DFT results

## 2H-tungsten disulfide (No. 194), (Cl_S + Ta_W) complex, 2H polytype, at the measured lattice, charge 0, atom: Cl with 2 W at 2.47 Å, 1 Ta at 2.50 Å and 4 S at 3.14 to 3.17 Å, part of the defect
r2SCAN ΔSCF results
remark: such values missed their lab check, which had only other elements
core-level Cl 2p binding-energy shift (relative to Cl on S's site at charge +1): -0.58 eV
initial-state part of the Cl 2p shift (relative to Cl on S's site at charge +1): -0.65 eV
final-state (screening) part of the Cl 2p shift (relative to Cl on S's site at charge +1): 0.07 eV

## cadmium telluride (CdTe), (Ag_Cd + Cl_Te) complex, charge 0, atom: Cl with 3 Cd at 2.75 to 2.76 Å, part of the defect
HSE06 ΔSCF on r2SCAN geometries results
remark: such values missed their lab check, which had only other elements
core-level Cl 2p binding-energy shift (relative to Cl on Te's site at charge +1): -0.28 eV

## zinc-blende ZnSe (F-43m), Cl on Se's site next to N on Se's site, charge 0, atom: Cl with 4 Zn at 2.52 to 3.16 Å, part of the defect
HSE06 ΔSCF on r2SCAN geometries results
remark: such values missed their lab check, which had only other elements
core-level Cl 2p binding-energy shift (relative to Cl on Se's site at charge +1): -0.43 eV

## monoclinic ZrO2 (P21/c), C on O's site next to Cl on O's site, charge +3, on the O site with 3 Zr at 2.05 to 2.16 Å, atom: Cl with 6 Zr at 2.45 to 3.30 Å and 8 O at 2.74 to 3.09 Å, part of the defect
PBEsol ΔSCF on r2SCAN geometries results
remark: such values missed their lab check, which had only other elements
core-level Cl 2p binding-energy shift (relative to Cl on O's site at charge +1): 0.38 eV

## Cu2O (Pn-3m), Cl on O's site next to interstitial H, charge 0, atom: Cl with 5 Cu at 2.19 to 2.77 Å, part of the defect
r2SCAN ΔSCF results
remark: such values missed their lab check, which had only other elements
core-level Cl 2p binding-energy shift (relative to Cl on O's site at charge +1): -3.24 eV
initial-state part of the Cl 2p shift (relative to Cl on O's site at charge +1): -3.17 eV
final-state (screening) part of the Cl 2p shift (relative to Cl on O's site at charge +1): -0.07 eV